| Crystal | Method | Remark | Perfect-crystal cleavage energy for the planes of the boundary [J/m2] |
|---|---|---|---|
| Σ99 (771)[1-10] symmetric tilt grain boundary in rock-salt MgO | DFT-r2SCAN | not checked against measurements | 5.71 |